Calculated properties

* am-InGaZnO4, O atom (neighbours Ga at 1.88 Å (which has 4 O), Ga at 1.91 Å (4 O), Zn at 2.05 Å (4 O), Zn at 2.23 Å (4 O); 2.73 Å from the defect) at an O vacancy holding two H (charge 0; as two H on metals; the missing O was bonded to 2 Ga and 1 Zn; nearest metals Ga at 1.9 Å, Zn at 2.1 Å, Ga at 2.5 Å, Ga at 3.1 Å and Zn at 3.4 Å): r²SCAN (remark: not checked against measurements; a learned potential made the glass; with the core hole its sign may differ) O 1s binding energy shift without final-state effects, relative to the O average in the defect-free film 1.21 eV, initial-state contribution to the O 1s binding energy shift, referenced to the same atom with no defect present 0.61 eV